Compound, Space group, System, Functional, Remark, Result
Ga12 Pt1 Y4, Im-3m, r2SCAN structure, PBEsol, -, "product of bulk resistivity and electron mean free path, ρ₀λ, for constant mean free path 26.8 ×10⁻¹⁶ Ω m²"
WAl12, Im-3, r2SCAN structure, HSE06, -, "product of bulk resistivity and electron mean free path, ρ₀λ, for constant mean free path 23.9 ×10⁻¹⁶ Ω m²"
Cd3 Y1, Cmcm, "r2SCAN structure, axes c < a < b", PBEsol, -, "resistivity–mean free path product for transport along a, constant-λ approximation 19.4 ×10⁻¹⁶ Ω m²; ρ₀λ product along b (constant mean free path approximation) 17.7 ×10⁻¹⁶ Ω m²; resistivity–mean free path product for transport along c, constant-λ approximation 11.9 ×10⁻¹⁶ Ω m²; ρλ product (constant mean free path, from the direction-averaged conductivity) 15.6 ×10⁻¹⁶ Ω m²"
ZrCu4Ag, F-43m, r2SCAN structure, LAK, -, "product of bulk resistivity and electron mean free path, ρ₀λ, for constant mean free path 11.8 ×10⁻¹⁶ Ω m²"
Cs5 Hg19, I4/m, r2SCAN structure, r2SCAN+SOC, -, "resistivity–mean free path product for transport along a, constant-λ approximation 40.5 ×10⁻¹⁶ Ω m²; resistivity–mean free path product for transport along c, constant-λ approximation 81.4 ×10⁻¹⁶ Ω m²; ρλ product (constant mean free path, from the direction-averaged conductivity) 48.6 ×10⁻¹⁶ Ω m²"
Al2 Li1 Pd1, Fm-3m, r2SCAN structure, LAK, -, "product of bulk resistivity and electron mean free path, ρ₀λ, for constant mean free path 10.8 ×10⁻¹⁶ Ω m²"
L12 Al3Sc, -, r2SCAN structure, HSE06, -, "product of bulk resistivity and electron mean free path, ρ₀λ, for constant mean free path 13.3 ×10⁻¹⁶ Ω m²"
hexagonal HfB2, -, r2SCAN structure, r2SCAN+SOC, -, "resistivity–mean free path product for transport along a, constant-λ approximation 21.9 ×10⁻¹⁶ Ω m²; resistivity–mean free path product for transport along c, constant-λ approximation 24.2 ×10⁻¹⁶ Ω m²; ρλ product (constant mean free path, from the direction-averaged conductivity) 22.6 ×10⁻¹⁶ Ω m²"
LuPt2Si, Pnma, "r2SCAN structure, axes c < b < a", HSE06, -, "resistivity–mean free path product for transport along a, constant-λ approximation 39.0 ×10⁻¹⁶ Ω m²; ρ₀λ product along b (constant mean free path approximation) 18.4 ×10⁻¹⁶ Ω m²; resistivity–mean free path product for transport along c, constant-λ approximation 20.1 ×10⁻¹⁶ Ω m²; ρλ product (constant mean free path, from the direction-averaged conductivity) 23.1 ×10⁻¹⁶ Ω m²"
CoSn-type RhPb, -, -, RPBE, not checked against measurements; the phonons aren't converged; the lattice has imaginary phonons at 295 K in one or more functionals, "resistivity–mean free path product for transport along a, constant-λ approximation 49.4 ×10⁻¹⁶ Ω m²; resistivity–mean free path product for transport along c, constant-λ approximation 6.82 ×10⁻¹⁶ Ω m²; direction-averaged ρ₀λ product (constant mean free path approximation) 16.0 ×10⁻¹⁶ Ω m²"
Ca2MgPd2, Immm, "r2SCAN structure, axes a < b < c", r2SCAN, -, "resistivity–mean free path product for transport along a, constant-λ approximation 12.8 ×10⁻¹⁶ Ω m²; ρ₀λ product along b (constant mean free path approximation) 13.8 ×10⁻¹⁶ Ω m²; resistivity–mean free path product for transport along c, constant-λ approximation 17.3 ×10⁻¹⁶ Ω m²; ρλ product (constant mean free path, from the direction-averaged conductivity) 14.4 ×10⁻¹⁶ Ω m²"
9R Li, R-3m, -, HSE06, not checked against measurements, "resistivity–mean free path product for transport along a, constant-λ approximation 9.93 ×10⁻¹⁶ Ω m²; resistivity–mean free path product for transport along c, constant-λ approximation 9.62 ×10⁻¹⁶ Ω m²; direction-averaged ρ₀λ product (constant mean free path approximation) 9.83 ×10⁻¹⁶ Ω m²"
sudburyite (PdSb), P63/mmc, r2SCAN structure, r2SCAN, -, "resistivity–mean free path product for transport along a, constant-λ approximation 10.3 ×10⁻¹⁶ Ω m²; resistivity–mean free path product for transport along c, constant-λ approximation 10.3 ×10⁻¹⁶ Ω m²; ρλ product (constant mean free path, from the direction-averaged conductivity) 10.3 ×10⁻¹⁶ Ω m²"
Bi2 Pd3 Se2, C2/m, "r2SCAN structure, axes c < b < a", LAK, -, "ρλ product (constant mean free path, from the direction-averaged conductivity) 25.7 ×10⁻¹⁶ Ω m²"
Ir1 Zr1, Cmcm, -, RPBE, not checked against measurements, "resistivity–mean free path product for transport along a, constant-λ approximation 9.86 ×10⁻¹⁶ Ω m²; ρ₀λ product along b (constant mean free path approximation) 44.2 ×10⁻¹⁶ Ω m²; resistivity–mean free path product for transport along c, constant-λ approximation 20.6 ×10⁻¹⁶ Ω m²; direction-averaged ρ₀λ product (constant mean free path approximation) 17.4 ×10⁻¹⁶ Ω m²"
cubic CsHgCl3, -, r2SCAN structure, r2SCAN, "without dispersion, so weakly bound layers or chains may lie too far apart; its Fermi surface is small, so slight doping could change this greatly; it has a gap, or nearly one, in some functional, so may be no metal", "product of bulk resistivity and electron mean free path, ρ₀λ, for constant mean free path 778 ×10⁻¹⁶ Ω m²"
N1 Re3, P-6m2, r2SCAN structure, PBEsol, -, "resistivity–mean free path product for transport along a, constant-λ approximation 10.4 ×10⁻¹⁶ Ω m²; resistivity–mean free path product for transport along c, constant-λ approximation 6.16 ×10⁻¹⁶ Ω m²; ρλ product (constant mean free path, from the direction-averaged conductivity) 8.44 ×10⁻¹⁶ Ω m²"
NaSi6, Cmcm, "r2SCAN structure, axes a < b < c", r2SCAN, -, "resistivity–mean free path product for transport along a, constant-λ approximation 13.0 ×10⁻¹⁶ Ω m²; ρ₀λ product along b (constant mean free path approximation) 59.1 ×10⁻¹⁶ Ω m²; resistivity–mean free path product for transport along c, constant-λ approximation 27.8 ×10⁻¹⁶ Ω m²; ρλ product (constant mean free path, from the direction-averaged conductivity) 23.1 ×10⁻¹⁶ Ω m²"
Cu4 La3 O2 P4, I4/mmm, r2SCAN structure, r2SCAN, -, "resistivity–mean free path product for transport along a, constant-λ approximation 24.2 ×10⁻¹⁶ Ω m²; resistivity–mean free path product for transport along c, constant-λ approximation 138 ×10⁻¹⁶ Ω m²; ρλ product (constant mean free path, from the direction-averaged conductivity) 33.3 ×10⁻¹⁶ Ω m²"
Be12 Pd1, I4/mmm, r2SCAN structure, r2SCAN, -, "resistivity–mean free path product for transport along a, constant-λ approximation 24.6 ×10⁻¹⁶ Ω m²; resistivity–mean free path product for transport along c, constant-λ approximation 15.8 ×10⁻¹⁶ Ω m²; ρλ product (constant mean free path, from the direction-averaged conductivity) 20.7 ×10⁻¹⁶ Ω m²"
Lu5 Sn3, P6_3/mcm, r2SCAN structure, LAK, -, "resistivity–mean free path product for transport along a, constant-λ approximation 41.1 ×10⁻¹⁶ Ω m²; resistivity–mean free path product for transport along c, constant-λ approximation 32.2 ×10⁻¹⁶ Ω m²; ρλ product (constant mean free path, from the direction-averaged conductivity) 37.6 ×10⁻¹⁶ Ω m²"
B1 Pt2, P6_3/mmc, r2SCAN structure, r2SCAN+SOC, the lattice has imaginary phonons at 295 K in one or more functionals, "resistivity–mean free path product for transport along a, constant-λ approximation 8.70 ×10⁻¹⁶ Ω m²; resistivity–mean free path product for transport along c, constant-λ approximation 11.7 ×10⁻¹⁶ Ω m²; ρλ product (constant mean free path, from the direction-averaged conductivity) 9.51 ×10⁻¹⁶ Ω m²"
Heusler LuNi2Sn, -, r2SCAN structure, LAK, -, "product of bulk resistivity and electron mean free path, ρ₀λ, for constant mean free path 13.9 ×10⁻¹⁶ Ω m²"
β-Pd2As, -, r2SCAN structure, HSE06, -, "resistivity–mean free path product for transport along a, constant-λ approximation 14.4 ×10⁻¹⁶ Ω m²; resistivity–mean free path product for transport along c, constant-λ approximation 16.1 ×10⁻¹⁶ Ω m²; ρλ product (constant mean free path, from the direction-averaged conductivity) 14.9 ×10⁻¹⁶ Ω m²"
A15 Mo3Pt, -, r2SCAN structure, PBEsol, the lattice has imaginary phonons at 295 K in one or more functionals, "product of bulk resistivity and electron mean free path, ρ₀λ, for constant mean free path 9.17 ×10⁻¹⁶ Ω m²"
Au7 Cs4 Sn2, R-3m, r2SCAN structure, r2SCAN+SOC, -, "resistivity–mean free path product for transport along a, constant-λ approximation 70.0 ×10⁻¹⁶ Ω m²; resistivity–mean free path product for transport along c, constant-λ approximation 36.0 ×10⁻¹⁶ Ω m²; ρλ product (constant mean free path, from the direction-averaged conductivity) 53.2 ×10⁻¹⁶ Ω m²"
Cu4 Na1 Sb2, R-3m, r2SCAN structure, LAK, -, "resistivity–mean free path product for transport along a, constant-λ approximation 14.2 ×10⁻¹⁶ Ω m²; resistivity–mean free path product for transport along c, constant-λ approximation 954 ×10⁻¹⁶ Ω m²; ρλ product (constant mean free path, from the direction-averaged conductivity) 21.2 ×10⁻¹⁶ Ω m²"
Sr4Bi3, I-43d, r2SCAN structure, PBEsol, "without dispersion, so weakly bound layers or chains may lie too far apart", "product of bulk resistivity and electron mean free path, ρ₀λ, for constant mean free path 40.9 ×10⁻¹⁶ Ω m²"
In1 Ru1 Sc2, P4/mmm, -, PBEsol, not checked against measurements, "resistivity–mean free path product for transport along a, constant-λ approximation 21.5 ×10⁻¹⁶ Ω m²; resistivity–mean free path product for transport along c, constant-λ approximation 11.8 ×10⁻¹⁶ Ω m²; direction-averaged ρ₀λ product (constant mean free path approximation) 16.9 ×10⁻¹⁶ Ω m²"
PdSb2, Pa-3, r2SCAN structure, r2SCAN, -, "product of bulk resistivity and electron mean free path, ρ₀λ, for constant mean free path 30.6 ×10⁻¹⁶ Ω m²"
H4 Ti2 Zr1, Fd-3m, r2SCAN structure, HSE06, "its Fermi surface is small, so slight doping could change this greatly; this method found a gap on its coarse mesh, which may be false", "product of bulk resistivity and electron mean free path, ρ₀λ, for constant mean free path 647 ×10⁻¹⁶ Ω m²"
Be1 Cu1, Pm-3m, -, LAK, not checked against measurements, "product of bulk resistivity and electron mean free path, ρ₀λ, for constant mean free path 6.35 ×10⁻¹⁶ Ω m²"